* α-cristobalite SiO2(101) surface with a single-silanol density of 4.9 nm⁻², reaction O-Ga(NMe2)2* + H → O-Ga(NMe2)(NMeCH2)* + H2 (hydrogen abstraction by a radical; following O-H* + Ga(NMe2)3 → O-Ga(NMe2)2* + HNMe2; the grafted Ga is bonded to one O and one OH of the surface), surface cell area 1.63 nm²: RPBE//r²SCAN+rVV10 (remark: not checked against measurements) E_ads before reaction (negative = bound) 0.05 eV, reaction energy from separated reactants to separated products -0.70 eV, reaction energy ΔE, separated reactants → separated products, at the most favorable site found -0.84 eV, E_rxn with the gaseous product still adsorbed, relative to the separated reactants -0.62 eV